Calculated properties

Within DFT (PBE), NiCdZn2 (space group P4/mmm) is found to have a minimum optical phonon frequency ω_min at the Γ point (imaginary modes negative) of 57.10 1/cm.